| formula | symmetry | theory | remark | energy of mixing from Sc2NO and Sc2NS in the R-3m structure [meV/atom] |
|---|---|---|---|---|
| Sc6N3SO2 | C2/m | SCAN | doubtful: it includes the strain energy of another functional's geometry | 78.93 |